Relaxed structures from a DFT study of the reaction O-Al(OH)(OiPr)* + H2O → O-Al(OH)2* + iPrOH (co-reactant's ligand exchange; following O-H* + AlMe2(OiPr) → O-AlMe(OiPr)* + CH4 and then O-AlMe(OiPr)* + H2O → O-Al(OH)(OiPr)* + CH4; the grafted Al is bonded to one O and one OH of the surface) on α-cristobalite SiO2(101) with 4.9 single silanols per nm²

They can include metastable forms, forms that only their symmetry keeps from distorting, and reference structures, such as a clean host or a free molecule. Many lattices were held, and may come from another functional. Learned potentials proposed many of the starting structures, and made any amorphous part.

A slab (1 Al, 3 C, 23 H, 66 O and 32 Si atoms), relaxed in r2SCAN+rVV10 with the first 40 atoms held:
125
Lattice="12.8567 0 0 -2.0524 12.6918 0 0 0 25" pbc="T T F"
H 7.08 2.814 6
H 3.353 5.987 6
H -0.375 9.16 6
H 8.755 12.333 6
H 1.73 0.184 6.474
H 10.859 3.357 6.474
H 7.132 6.53 6.474
H 3.405 9.703 6.474
O 5.86 1.102 7.332
O 2.133 4.275 7.332
O 11.262 7.448 7.332
O 7.535 10.621 7.332
Si 6.589 2.542 7.355
Si 2.862 5.715 7.355
Si -0.866 8.888 7.355
Si 8.264 12.061 7.355
Si 2.254 0.294 7.843
O 9.266 0.518 7.774
Si 11.383 3.467 7.843
O 5.539 3.691 7.774
Si 7.656 6.64 7.843
O 1.812 6.864 7.774
Si 3.929 9.813 7.843
O 10.942 10.037 7.774
O 0 2.816 7.898
O 9.129 5.989 7.898
O 5.402 9.162 7.898
O 1.675 12.335 7.898
Si 5.232 0.017 8.345
O 2.383 1.84 8.29
Si 1.505 3.19 8.345
O 11.512 5.013 8.29
Si 10.634 6.363 8.345
O 7.785 8.186 8.29
Si 6.907 9.536 8.345
O 4.058 11.358 8.29
O 7.806 2.577 8.414
O 4.078 5.75 8.414
O 0.351 8.923 8.414
O 9.48 12.096 8.414
Si 9.107 1.72 8.854
O 10.408 2.676 8.867
Si 5.378 4.893 8.855
O 6.68 5.849 8.864
Si 1.65 8.063 8.851
O 2.954 9.02 8.866
Si 10.783 11.237 8.857
O -0.775 12.197 8.864
O 5.223 0.677 9.817
O 1.521 3.846 9.815
O 10.651 7.004 9.824
O 6.923 10.186 9.823
O 1.454 7.459 10.335
O 8.93 1.147 10.362
O 5.192 4.329 10.358
O 10.608 10.655 10.354
O 0.06 2.198 11.239
O 9.173 5.363 11.248
O 5.453 8.527 11.229
Si 4.526 0.465 11.256
Si 0.842 3.619 11.255
Si 9.97 6.776 11.263
Si 6.254 9.931 11.262
O 1.702 11.739 11.257
O 3.547 1.691 11.607
O -0.184 4.83 11.567
O 8.958 7.994 11.584
O 5.226 11.14 11.604
Si 9.41 1.377 11.895
Si 5.646 4.552 11.898
Si 1.92 7.71 11.867
Si 11.081 10.88 11.892
O 3.391 7.095 12.132
O 10.875 0.783 12.182
O 7.116 3.939 12.165
O 2.053 9.281 12.18
O -0.312 10.273 12.174
O -1.669 12.454 12.235
O 5.741 0.494 12.345
O 9.487 2.941 12.273
O 5.777 6.122 12.268
Si 12.436 1.15 12.388
O 1.993 3.667 12.385
Si 8.662 4.324 12.391
O 11.122 6.798 12.4
Si 4.93 7.491 12.374
O 7.405 9.968 12.396
Si 1.244 10.668 12.408
Si -0.403 5.936 12.733
Si 8.738 9.109 12.742
Si 4.999 12.326 12.661
O 8.349 0.564 12.833
Si 3.302 2.797 12.785
O 4.589 3.787 12.848
O 0.861 6.942 12.825
O 10.003 10.111 12.83
O -0.148 1.821 13.845
O 5.146 8.204 13.826
O 1.605 11.273 13.833
O 8.905 5.005 13.853
O -0.746 5.199 14.145
O 4.561 11.606 14.12
H 0.774 1.79 14.155
O 2.931 2.116 14.191
H 9.818 4.966 14.178
H 6.04 8.139 14.193
O 8.388 8.383 14.158
H -0.33 4.346 14.317
H 8.774 7.515 14.323
H 4.978 10.766 14.38
H 3.591 1.502 14.649
H 6.283 2.565 14.592
Al 2.822 11.672 14.984
O 4.675 0.643 15.399
H 7.344 1.356 15.35
C 6.588 2.123 15.544
H 7.054 2.906 16.149
O 3.242 10.514 16.163
C 5.392 1.529 16.269
H 2.793 9.678 16.274
H 4.69 2.339 16.512
H 6.49 0.005 17.342
C 5.792 0.822 17.55
H 4.918 0.397 18.049
H 6.278 1.522 18.235

A slab (1 Al, 3 C, 23 H, 66 O and 32 Si atoms), relaxed in r2SCAN+rVV10 with the first 40 atoms held:
125
Lattice="12.8567 0 0 -2.0524 12.6918 0 0 0 25" pbc="T T F"
H 7.08 2.814 6
H 3.353 5.987 6
H -0.375 9.16 6
H 8.755 12.333 6
H 1.73 0.184 6.474
H 10.859 3.357 6.474
H 7.132 6.53 6.474
H 3.405 9.703 6.474
O 5.86 1.102 7.332
O 2.133 4.275 7.332
O 11.262 7.448 7.332
O 7.535 10.621 7.332
Si 6.589 2.542 7.355
Si 2.862 5.715 7.355
Si -0.866 8.888 7.355
Si 8.264 12.061 7.355
Si 2.254 0.294 7.843
O 9.266 0.518 7.774
Si 11.383 3.467 7.843
O 5.539 3.691 7.774
Si 7.656 6.64 7.843
O 1.812 6.864 7.774
Si 3.929 9.813 7.843
O 10.942 10.037 7.774
O 0 2.816 7.898
O 9.129 5.989 7.898
O 5.402 9.162 7.898
O 1.675 12.335 7.898
Si 5.232 0.017 8.345
O 2.383 1.84 8.29
Si 1.505 3.19 8.345
O 11.512 5.013 8.29
Si 10.634 6.363 8.345
O 7.785 8.186 8.29
Si 6.907 9.536 8.345
O 4.058 11.358 8.29
O 7.806 2.577 8.414
O 4.078 5.75 8.414
O 0.351 8.923 8.414
O 9.48 12.096 8.414
Si 1.645 8.063 8.845
Si 9.107 1.72 8.855
O 10.408 2.674 8.867
Si 5.378 4.896 8.861
O 6.683 5.847 8.864
O 2.955 9.013 8.869
Si 10.783 11.238 8.853
O -0.775 12.197 8.864
O 5.237 0.673 9.819
O 1.541 3.831 9.823
O 10.646 7.001 9.826
O 6.955 10.152 9.836
O 1.393 7.447 10.315
O 10.606 10.656 10.347
O 8.924 1.149 10.363
O 5.184 4.38 10.382
O 0.068 2.165 11.216
O 1.745 11.678 11.214
Si 4.552 0.413 11.255
Si 0.863 3.577 11.26
O 9.207 5.328 11.252
Si 9.987 6.751 11.273
O 5.51 8.468 11.252
Si 6.311 9.874 11.282
O 3.563 1.621 11.636
O -0.16 4.784 11.583
O 8.969 7.955 11.623
O 5.271 11.082 11.594
Si 1.899 7.661 11.833
Si 9.411 1.358 11.897
Si 5.634 4.562 11.931
Si -1.758 10.873 11.879
O 3.369 7.01 12.005
O -0.294 10.248 12.127
O 10.881 0.764 12.159
O 7.112 3.956 12.157
O 2.066 9.224 12.172
O -1.642 12.443 12.236
O 5.763 0.42 12.348
O 9.467 2.914 12.307
Si 12.441 1.127 12.372
O 2.003 3.586 12.404
Si 8.661 4.313 12.4
O 5.726 6.112 12.407
O 11.153 6.764 12.392
Si 4.867 7.481 12.366
O 7.441 9.903 12.433
Si 1.263 10.621 12.368
Si -0.39 5.893 12.743
Si 5.031 12.262 12.65
O 8.364 0.52 12.832
Si 3.324 2.734 12.804
O 0.88 6.895 12.831
Si 8.8 9.075 12.792
O 10.029 10.121 12.824
O 4.595 3.742 12.854
O 4.95 8.356 13.745
O -0.161 1.814 13.828
O 1.62 11.239 13.787
O 8.868 5.008 13.859
O 4.611 11.496 14.095
H 0.748 1.754 14.164
O 2.988 2.065 14.227
H 9.78 5.051 14.183
O -0.728 5.156 14.155
O 8.686 8.39 14.249
H -0.379 4.265 14.285
H 8.449 7.456 14.288
H 5.02 10.625 14.259
H 4.367 8.173 14.49
H 3.639 1.454 14.682
Al 2.876 11.533 14.923
H 7.095 1.663 14.956
H 5.82 2.885 15.099
O 4.727 0.473 15.449
C 6.431 2.172 15.66
O 3.313 10.235 15.959
C 5.542 1.182 16.394
H 7.053 2.731 16.364
H 2.716 9.846 16.597
H 6.174 0.455 16.925
H 3.991 2.589 16.885
C 4.633 1.868 17.398
H 3.997 1.139 17.904
H 5.218 2.4 18.152

A slab (1 Al, 3 C, 23 H, 66 O and 32 Si atoms), relaxed in r2SCAN+rVV10 with the first 40 atoms held:
125
Lattice="12.8567 0 0 -2.0524 12.6918 0 0 0 25" pbc="T T F"
H 7.08 2.814 6
H 3.353 5.987 6
H -0.375 9.16 6
H 8.755 12.333 6
H 1.73 0.184 6.474
H 10.859 3.357 6.474
H 7.132 6.53 6.474
H 3.405 9.703 6.474
O 5.86 1.102 7.332
O 2.133 4.275 7.332
O 11.262 7.448 7.332
O 7.535 10.621 7.332
Si 6.589 2.542 7.355
Si 2.862 5.715 7.355
Si -0.866 8.888 7.355
Si 8.264 12.061 7.355
Si 2.254 0.294 7.843
O 9.266 0.518 7.774
Si 11.383 3.467 7.843
O 5.539 3.691 7.774
Si 7.656 6.64 7.843
O 1.812 6.864 7.774
Si 3.929 9.813 7.843
O 10.942 10.037 7.774
O 0 2.816 7.898
O 9.129 5.989 7.898
O 5.402 9.162 7.898
O 1.675 12.335 7.898
Si 5.232 0.017 8.345
O 2.383 1.84 8.29
Si 1.505 3.19 8.345
O 11.512 5.013 8.29
Si 10.634 6.363 8.345
O 7.785 8.186 8.29
Si 6.907 9.536 8.345
O 4.058 11.358 8.29
O 7.806 2.577 8.414
O 4.078 5.75 8.414
O 0.351 8.923 8.414
O 9.48 12.096 8.414
Si 9.107 1.719 8.856
O 10.408 2.675 8.867
Si 5.378 4.894 8.856
O 6.681 5.85 8.864
Si 1.65 8.064 8.851
O 2.954 9.02 8.866
Si 10.783 11.237 8.857
O -0.776 12.197 8.864
O 5.223 0.676 9.816
O 1.52 3.84 9.819
O 10.649 7.006 9.824
O 6.933 10.187 9.821
O 1.452 7.469 10.339
O 8.923 1.148 10.364
O 5.194 4.338 10.363
O 10.609 10.652 10.354
O 0.036 2.205 11.241
O 9.172 5.364 11.246
O 5.449 8.531 11.217
Si 4.519 0.469 11.252
Si 0.834 3.618 11.257
Si 9.966 6.778 11.262
Si 6.253 9.933 11.253
O 1.687 11.747 11.255
O 3.547 1.703 11.594
O -0.182 4.839 11.564
O 8.953 7.995 11.582
O 5.227 11.147 11.579
Si 9.394 1.377 11.9
Si 5.639 4.563 11.906
Si 1.914 7.724 11.871
Si 11.073 10.884 11.894
O 3.385 7.111 12.136
O 10.858 0.782 12.19
O 7.109 3.954 12.18
O 2.045 9.295 12.189
O -0.321 10.282 12.188
O -1.683 12.459 12.229
O 5.729 0.489 12.345
O 9.473 2.941 12.277
O 5.767 6.133 12.28
Si 12.419 1.152 12.389
O 1.979 3.654 12.393
Si 8.659 4.331 12.395
O 11.118 6.802 12.398
Si 4.926 7.506 12.371
O 7.397 9.969 12.395
Si 1.235 10.683 12.414
Si -0.405 5.944 12.731
Si 8.73 9.11 12.741
Si 4.987 12.317 12.652
O 8.329 0.566 12.838
Si 3.3 2.796 12.783
O 4.576 3.799 12.849
O 0.857 6.953 12.827
O 9.993 10.114 12.829
O -0.16 1.819 13.847
O 5.146 8.242 13.814
O 1.6 11.3 13.834
O 8.914 5.017 13.852
O -0.749 5.204 14.142
O 4.542 11.554 14.086
H 0.76 1.777 14.158
O 2.941 2.097 14.183
H 9.829 4.979 14.171
H 6.034 8.162 14.19
O 8.381 8.382 14.156
H -0.33 4.352 14.315
H 8.76 7.51 14.316
H 4.93 10.686 14.294
H 3.634 1.548 14.668
Al 2.828 11.693 14.978
O 4.766 0.678 15.398
H 5.807 3.139 15.382
H 7.418 1.165 15.706
O 3.209 10.565 16.199
C 5.306 2.839 16.309
H 4.264 3.157 16.252
H 2.703 9.776 16.383
C 5.417 1.338 16.499
C 6.866 0.899 16.614
H 4.891 12.512 16.777
H 5.781 3.362 17.143
H 4.886 1.05 17.418
H 7.346 1.398 17.46

A slab (1 Al, 3 C, 23 H, 66 O and 32 Si atoms), relaxed in r2SCAN+rVV10 with the first 40 atoms held:
125
Lattice="12.8567 0 0 -2.0524 12.6918 0 0 0 25" pbc="T T F"
H 7.08 2.814 6
H 3.353 5.987 6
H -0.375 9.16 6
H 8.755 12.333 6
H 1.73 0.184 6.474
H 10.859 3.357 6.474
H 7.132 6.53 6.474
H 3.405 9.703 6.474
O 5.86 1.102 7.332
O 2.133 4.275 7.332
O 11.262 7.448 7.332
O 7.535 10.621 7.332
Si 6.589 2.542 7.355
Si 2.862 5.715 7.355
Si -0.866 8.888 7.355
Si 8.264 12.061 7.355
Si 2.254 0.294 7.843
O 9.266 0.518 7.774
Si 11.383 3.467 7.843
O 5.539 3.691 7.774
Si 7.656 6.64 7.843
O 1.812 6.864 7.774
Si 3.929 9.813 7.843
O 10.942 10.037 7.774
O 0 2.816 7.898
O 9.129 5.989 7.898
O 5.402 9.162 7.898
O 1.675 12.335 7.898
Si 5.232 0.017 8.345
O 2.383 1.84 8.29
Si 1.505 3.19 8.345
O 11.512 5.013 8.29
Si 10.634 6.363 8.345
O 7.785 8.186 8.29
Si 6.907 9.536 8.345
O 4.058 11.358 8.29
O 7.806 2.577 8.414
O 4.078 5.75 8.414
O 0.351 8.923 8.414
O 9.48 12.096 8.414
Si 1.645 8.062 8.846
Si 9.107 1.72 8.855
O 10.409 2.675 8.868
Si 5.378 4.896 8.86
O 6.683 5.847 8.864
O 2.954 9.014 8.869
Si 10.784 11.238 8.854
O -0.775 12.198 8.864
O 5.235 0.673 9.82
O 1.54 3.833 9.822
O 10.647 7.001 9.826
O 6.953 10.152 9.837
O 1.394 7.449 10.316
O 10.611 10.658 10.349
O 8.926 1.151 10.363
O 5.183 4.375 10.379
O 0.068 2.167 11.215
O 9.201 5.332 11.248
O 1.743 11.68 11.221
Si 4.55 0.416 11.257
Si 0.861 3.581 11.258
Si 9.985 6.754 11.272
O 5.504 8.475 11.254
Si 6.309 9.878 11.284
O 3.561 1.624 11.64
O -0.165 4.787 11.579
O 8.969 7.959 11.62
O 5.273 11.089 11.599
Si 1.898 7.662 11.835
Si 9.412 1.363 11.897
Si 5.634 4.561 11.927
Si -1.757 10.876 11.882
O 3.367 7.01 12.009
O -0.294 10.254 12.14
O 10.881 0.769 12.163
O 7.111 3.952 12.153
O 2.064 9.224 12.177
O -1.644 12.447 12.239
O 5.763 0.425 12.347
O 9.471 2.92 12.304
Si 12.441 1.132 12.373
O 2 3.593 12.401
Si 8.659 4.315 12.395
O 5.73 6.112 12.394
O 11.149 6.764 12.394
Si 4.868 7.48 12.365
O 7.439 9.905 12.434
Si 1.265 10.623 12.377
Si -0.392 5.893 12.742
Si 5.031 12.27 12.652
O 8.363 0.53 12.834
Si 3.321 2.741 12.804
O 0.877 6.896 12.832
Si 8.799 9.077 12.791
O 10.028 10.124 12.825
O 4.593 3.747 12.852
O -0.16 1.822 13.828
O 4.957 8.342 13.751
O 1.628 11.24 13.796
O 8.862 5.011 13.855
O 4.613 11.516 14.103
H 0.751 1.766 14.161
O 2.981 2.077 14.228
H 9.772 5.052 14.182
O -0.726 5.153 14.154
O 8.685 8.387 14.246
H -0.385 4.258 14.275
H 8.451 7.453 14.281
H 5.035 10.657 14.289
H 4.386 8.138 14.498
H 3.634 1.471 14.686
H 7.033 1.76 14.885
Al 2.878 11.555 14.932
H 5.75 2.955 15.132
O 4.728 0.498 15.448
C 6.397 2.233 15.638
O 3.325 10.277 15.988
H 7.045 2.777 16.331
C 5.561 1.204 16.38
H 2.74 9.898 16.642
H 6.232 0.478 16.867
H 3.993 2.555 16.968
C 4.677 1.841 17.437
H 4.082 1.082 17.951
H 5.28 2.373 18.177

A slab (1 Al, 3 C, 25 H, 67 O and 32 Si atoms), relaxed in r2SCAN+rVV10 with the first 40 atoms held:
128
Lattice="12.8567 0 0 -2.0524 12.6918 0 0 0 25" pbc="T T F"
H 7.08 2.814 6
H 3.353 5.987 6
H -0.375 9.16 6
H 8.755 12.333 6
H 1.73 0.184 6.474
H 10.859 3.357 6.474
H 7.132 6.53 6.474
H 3.405 9.703 6.474
O 5.86 1.102 7.332
O 2.133 4.275 7.332
O 11.262 7.448 7.332
O 7.535 10.621 7.332
Si 6.589 2.542 7.355
Si 2.862 5.715 7.355
Si -0.866 8.888 7.355
Si 8.264 12.061 7.355
Si 2.254 0.294 7.843
O 9.266 0.518 7.774
Si 11.383 3.467 7.843
O 5.539 3.691 7.774
Si 7.656 6.64 7.843
O 1.812 6.864 7.774
Si 3.929 9.813 7.843
O 10.942 10.037 7.774
O 0 2.816 7.898
O 9.129 5.989 7.898
O 5.402 9.162 7.898
O 1.675 12.335 7.898
Si 5.232 0.017 8.345
O 2.383 1.84 8.29
Si 1.505 3.19 8.345
O 11.512 5.013 8.29
Si 10.634 6.363 8.345
O 7.785 8.186 8.29
Si 6.907 9.536 8.345
O 4.058 11.358 8.29
O 7.806 2.577 8.414
O 4.078 5.75 8.414
O 0.351 8.923 8.414
O 9.48 12.096 8.414
Si 9.111 1.723 8.846
Si 10.775 11.237 8.849
O 10.41 2.68 8.865
Si 5.379 4.893 8.855
O 6.68 5.852 8.866
Si 1.647 8.065 8.851
O 2.956 9.015 8.87
O -0.772 12.186 8.869
O 5.25 0.632 9.833
O 1.566 3.824 9.829
O 10.691 7.02 9.814
O 6.884 10.158 9.845
O 8.956 1.146 10.346
O 1.423 7.48 10.341
O 10.51 10.659 10.332
O 5.208 4.321 10.359
O 0.209 2.078 11.224
O 9.227 5.328 11.17
Si 10.024 6.735 11.246
Si 4.638 0.379 11.303
Si 0.937 3.523 11.28
Si 6.309 9.927 11.335
O 1.861 11.628 11.348
O 5.511 8.515 11.363
O 3.601 1.567 11.644
O -0.128 4.689 11.629
O 9 7.925 11.602
Si 11.104 10.793 11.831
O 5.319 11.127 11.777
Si 9.501 1.384 11.854
Si 5.709 4.501 11.89
Si 1.93 7.639 11.867
O -0.282 10.139 11.863
O 3.407 7.003 12.025
O 10.96 0.745 12.086
O 7.194 3.904 12.109
O 9.618 2.952 12.219
Si 8.738 4.3 12.33
O 5.805 6.066 12.302
O 2.07 9.181 12.32
O -1.6 12.342 12.269
O 5.851 0.491 12.369
Si 12.517 1.052 12.36
O 2.085 3.556 12.422
O 11.183 6.71 12.374
Si 4.919 7.411 12.391
O 7.52 9.938 12.404
Si 1.196 10.556 12.38
Si -0.366 5.835 12.747
O 8.458 0.645 12.832
Si 3.409 2.695 12.796
O 4.687 3.692 12.844
O 0.913 6.825 12.832
Si 8.814 9.039 12.764
O 10.112 10.001 12.839
Si 5.124 12.365 12.801
O -0.119 1.736 13.826
O 8.965 5.011 13.783
O 4.931 8.018 13.915
O 1.17 11.133 13.857
H 9.872 4.966 14.123
H 0.779 1.668 14.183
O 3.107 2.014 14.235
O -0.734 5.136 14.174
O 8.488 8.306 14.179
H -0.37 4.257 14.333
H 8.742 7.377 14.253
H 5.803 8.132 14.316
O 4.875 11.845 14.326
H 3.716 1.33 14.586
H 4.148 10.541 14.849
H 4.147 12.372 14.79
H 3.425 9.136 14.895
O 3.391 10.028 15.276
Al 1.902 11.159 15.407
O 4.78 0.027 15.527
H 5.266 2.618 15.777
H 6.794 1.735 15.983
C 5.834 1.975 16.454
C 5.071 0.704 16.775
H 0.127 10.407 16.806
O 1.039 10.691 16.791
H 4.109 0.96 17.239
H 4.749 12.196 17.254
H 6.038 2.537 17.369
C 3.792 12.479 17.705
H 3.221 11.575 17.932
H 6.053 0.296 18.65

A slab (1 Al, 3 C, 25 H, 67 O and 32 Si atoms), relaxed in r2SCAN+rVV10 with the first 40 atoms held:
128
Lattice="12.8567 0 0 -2.0524 12.6918 0 0 0 25" pbc="T T F"
H 7.08 2.814 6
H 3.353 5.987 6
H -0.375 9.16 6
H 8.755 12.333 6
H 1.73 0.184 6.474
H 10.859 3.357 6.474
H 7.132 6.53 6.474
H 3.405 9.703 6.474
O 5.86 1.102 7.332
O 2.133 4.275 7.332
O 11.262 7.448 7.332
O 7.535 10.621 7.332
Si 6.589 2.542 7.355
Si 2.862 5.715 7.355
Si -0.866 8.888 7.355
Si 8.264 12.061 7.355
Si 2.254 0.294 7.843
O 9.266 0.518 7.774
Si 11.383 3.467 7.843
O 5.539 3.691 7.774
Si 7.656 6.64 7.843
O 1.812 6.864 7.774
Si 3.929 9.813 7.843
O 10.942 10.037 7.774
O 0 2.816 7.898
O 9.129 5.989 7.898
O 5.402 9.162 7.898
O 1.675 12.335 7.898
Si 5.232 0.017 8.345
O 2.383 1.84 8.29
Si 1.505 3.19 8.345
O 11.512 5.013 8.29
Si 10.634 6.363 8.345
O 7.785 8.186 8.29
Si 6.907 9.536 8.345
O 4.058 11.358 8.29
O 7.806 2.577 8.414
O 4.078 5.75 8.414
O 0.351 8.923 8.414
O 9.48 12.096 8.414
Si 9.111 1.722 8.845
O 10.409 2.68 8.864
Si 5.379 4.892 8.853
O 6.68 5.85 8.865
Si 1.648 8.064 8.853
O 2.955 9.017 8.868
Si 10.775 11.237 8.851
O -0.773 12.187 8.868
O 5.259 0.622 9.842
O 1.554 3.834 9.823
O 10.686 7.02 9.813
O 6.89 10.162 9.84
O 8.952 1.145 10.342
O 1.432 7.479 10.344
O 10.515 10.665 10.336
O 5.204 4.307 10.351
O 0.181 2.096 11.217
O 9.208 5.348 11.179
Si 10.013 6.752 11.246
Si 4.633 0.37 11.308
Si 0.91 3.541 11.268
O 5.497 8.521 11.342
Si 6.294 9.932 11.323
O 1.818 11.639 11.329
O 3.61 1.579 11.644
O -0.149 4.71 11.615
O 8.998 7.951 11.594
O 5.304 11.139 11.743
Si 11.088 10.813 11.844
Si 9.479 1.394 11.853
Si 5.705 4.507 11.88
Si 1.929 7.65 11.875
O -0.304 10.152 11.908
O 10.936 0.751 12.098
O 7.184 3.9 12.111
O 3.406 7.017 12.052
O 9.612 2.965 12.202
Si 8.727 4.308 12.33
O 5.81 6.073 12.264
O 2.053 9.197 12.311
O -1.617 12.367 12.267
O 5.812 0.435 12.418
Si 12.492 1.072 12.358
O 2.07 3.58 12.397
O 11.169 6.728 12.377
Si 4.928 7.421 12.388
O 7.496 9.945 12.404
Si 1.187 10.571 12.388
Si -0.378 5.851 12.743
O 8.417 0.676 12.824
Si 3.393 2.724 12.768
O 4.673 3.712 12.841
O 0.903 6.834 12.83
Si 8.796 9.056 12.763
O 10.083 10.032 12.846
Si 5.124 12.34 12.817
O -0.141 1.769 13.818
O 8.952 5.003 13.791
O 4.987 8.007 13.91
O 1.197 11.175 13.86
H 9.862 4.969 14.124
H 0.762 1.717 14.164
O 3.059 2.057 14.216
O -0.746 5.141 14.165
H 8.728 7.388 14.249
O 8.473 8.316 14.174
H -0.394 4.254 14.311
H 5.863 8.177 14.281
O 4.987 11.855 14.356
H 3.623 1.326 14.513
H 4.501 10.999 14.64
H 3.583 9.208 14.909
H 3.723 12.622 15.074
O 3.457 10.087 15.281
Al 1.992 11.026 15.38
O 4.882 0.022 15.534
H 5.145 2.637 15.873
H 6.742 1.885 16.091
C 5.757 2.032 16.545
C 5.107 0.7 16.839
H 0.119 10.743 16.809
O 1.052 10.949 16.797
H 4.095 0.823 17.235
H 4.849 12.286 17.287
H 5.896 2.586 17.476
C 3.874 12.494 17.737
H 3.357 11.552 17.926
H 6.089 0.301 18.695

A slab (1 Al, 3 C, 25 H, 67 O and 32 Si atoms), relaxed in r2SCAN+rVV10 with the first 40 atoms held:
128
Lattice="12.8567 0 0 -2.0524 12.6918 0 0 0 25" pbc="T T F"
H 7.08 2.814 6
H 3.353 5.987 6
H -0.375 9.16 6
H 8.755 12.333 6
H 1.73 0.184 6.474
H 10.859 3.357 6.474
H 7.132 6.53 6.474
H 3.405 9.703 6.474
O 5.86 1.102 7.332
O 2.133 4.275 7.332
O 11.262 7.448 7.332
O 7.535 10.621 7.332
Si 6.589 2.542 7.355
Si 2.862 5.715 7.355
Si -0.866 8.888 7.355
Si 8.264 12.061 7.355
Si 2.254 0.294 7.843
O 9.266 0.518 7.774
Si 11.383 3.467 7.843
O 5.539 3.691 7.774
Si 7.656 6.64 7.843
O 1.812 6.864 7.774
Si 3.929 9.813 7.843
O 10.942 10.037 7.774
O 0 2.816 7.898
O 9.129 5.989 7.898
O 5.402 9.162 7.898
O 1.675 12.335 7.898
Si 5.232 0.017 8.345
O 2.383 1.84 8.29
Si 1.505 3.19 8.345
O 11.512 5.013 8.29
Si 10.634 6.363 8.345
O 7.785 8.186 8.29
Si 6.907 9.536 8.345
O 4.058 11.358 8.29
O 7.806 2.577 8.414
O 4.078 5.75 8.414
O 0.351 8.923 8.414
O 9.48 12.096 8.414
Si 1.644 8.063 8.844
Si 10.783 11.239 8.849
Si 9.107 1.721 8.855
O 10.409 2.676 8.866
Si 5.378 4.894 8.863
O 6.681 5.85 8.864
O 2.956 9.01 8.87
O -0.774 12.197 8.865
O 5.261 0.701 9.805
O 1.556 3.825 9.827
O 10.651 7.01 9.824
O 6.911 10.118 9.85
O 1.372 7.453 10.312
O 10.601 10.655 10.343
O 8.939 1.149 10.362
O 5.196 4.368 10.382
O 1.834 11.631 11.125
Si 4.591 0.392 11.237
O 0.103 2.144 11.215
O 9.219 5.327 11.231
Si 0.901 3.553 11.272
Si 10.01 6.739 11.274
Si 6.317 9.9 11.33
O 5.53 8.494 11.443
O 3.552 1.553 11.64
O -0.123 4.757 11.609
O 5.304 11.121 11.648
O 8.992 7.934 11.663
Si 1.919 7.641 11.817
Si 9.445 1.366 11.889
Si 5.657 4.523 11.932
O 3.383 6.974 11.933
Si -1.703 10.862 11.854
O -0.231 10.241 12.04
O 10.911 0.75 12.143
O 7.146 3.932 12.14
O 2.118 9.197 12.182
O -1.607 12.425 12.237
O 5.786 0.435 12.34
O 9.53 2.927 12.281
Si 1.325 10.611 12.299
Si 12.47 1.107 12.368
O 2.041 3.543 12.416
Si 8.691 4.305 12.382
O 5.738 6.068 12.424
O 11.18 6.742 12.388
O 7.533 9.989 12.395
Si 4.846 7.415 12.451
Si 5.06 12.305 12.711
O 8.396 0.572 12.848
Si 3.356 2.673 12.809
O 4.637 3.666 12.843
Si -0.359 5.878 12.752
O 0.906 6.887 12.833
Si 8.844 9.107 12.767
O 10.126 10.079 12.828
O 1.664 11.298 13.687
O -0.14 1.785 13.829
O 8.907 5.004 13.839
O 4.804 8.018 13.966
H 0.766 1.717 14.171
O 3.02 2.008 14.238
H 9.815 4.995 14.176
O -0.704 5.162 14.173
O 4.688 11.621 14.17
H -0.339 4.281 14.322
H 4.042 8.527 14.315
O 8.584 8.509 14.258
H 8.557 7.551 14.366
H 5.408 10.962 14.634
H 3.623 1.366 14.697
Al 2.943 11.434 14.837
H 6.721 1.822 14.901
H 5.797 9.17 15.019
H 7.137 9.902 14.984
O 6.218 10.017 15.271
H 5.411 2.849 15.505
O 3.294 9.884 15.547
O 4.672 0.256 15.609
C 6.182 2.132 15.801
H 2.671 9.451 16.131
C 5.556 0.94 16.505
H 6.89 2.644 16.459
H 6.36 0.25 16.812
H 3.964 2.03 17.451
C 4.774 1.353 17.738
H 4.334 0.481 18.227
H 5.418 1.867 18.457
